Computed values

Calculations on a C atom (in CH3O; bonded to 3 H and O) of the adsorbed product of the step OH* + MeOH → OMe* + H2O on hydroxylated (001) surface of anatase TiO2 with 4.7 terminal OH groups per nm² (adsorption density 0.78 nm⁻²) with r²SCAN ΔSCF on r²SCAN+rVV10 geometries (remark: not checked against measurements; the real surface's full reconstruction is left out; the product may have lower forms) yield a core-level C 1s binding-energy shift (relative to C bonded to 3 H and O in gaseous MeOH) of -0.84 eV, an initial-state part of the C 1s shift (relative to C bonded to 3 H and O in gaseous MeOH) of 0.89 eV and a final-state (screening) part of the C 1s shift (relative to C bonded to 3 H and O in gaseous MeOH) of -1.73 eV.
With PBEsol ΔSCF on r²SCAN+rVV10 geometries, we obtain for a C atom (bonded to 2 F, and to O and Hf of the surface) of intact adsorbed CF2 on hydroxylated (-111) face of monoclinic-phase HfO2 bearing 2.3 terminal and 2.3 bridging OH groups per square nanometer (adsorption density 0.76 nm⁻²) (remark: not checked against measurements; at best metastable, as a reacted form is lower; a bond of the surface opens) a core-level C 1s binding-energy shift (relative to C bonded to 2 F in gaseous CF2) of -4.38 eV.
Calculations on a C atom (in C12H28HfO4; bonded to 3 H and C; one of 8 alike) of reacted Hf(OiPr)4 (split into C9H21HfO3 (on O) and C3H7O (on Si)) on amorphous SiO2 with 4.1 OH per nm² (coverage 0.34 per nm²) with HSE06 ΔSCF on r²SCAN+rVV10 geometries (remark: not checked against measurements; one small patch, and a learned potential made the glass; the surface is metastable, as it has a lower form; other products may be lower) yield a core-level C 1s binding-energy shift (relative to C bonded to 3 H and C in gaseous Hf(OiPr)4) of -0.12 eV.
With HSE06 ΔSCF on r²SCAN+rVV10 geometries, we obtain for a C atom (in C5H7O2; bonded to O and 2 C; one of 2 alike) of reacted acetylacetone (enol) (split into C5H7O2 (on Ga) and H (on N)) on bare GaN (10-10) substrate (adsorption density 1.01 nm⁻²) (remark: not checked against measurements; other products may be lower; less sure, as electrons probably drifted into a level that the hole pulls down) a core-level C 1s binding-energy shift (relative to C bonded to O and 2 C in gaseous Hacac, C-O 1.25 Å, C-C 1.43 to 1.50 Å) of -0.95 eV.